Calculated properties

At the PET-OMat-S (machine-learned potential) level, SnHfS₄ in No. 88 shows a formation energy of -0.83 eV per atom.
At the PBE+D3(BJ) level, ordered W₀.₇₅Mo₀.₂₅Se₂ in No. 44 (-4.5% biaxial strain parallel to (010), zero out-of-plane strain) shows a ⟨dNN⟩ of 2.507 angstrom, a minimum first-shell distance around Mo of 2.502 angstrom and a maximum first-shell Mo–neighbour separation r_max of 2.504 angstrom.